Calculated properties

At the r²SCAN level, orthorhombic Cd₂Al₂Te₅ (Imm2) shows a volume of 34.0 Å³ per atom.
At the r²SCAN level, tetragonal LuNi₄As₂ (P4₂/mnm) shows a calculated band gap of 0.00 eV.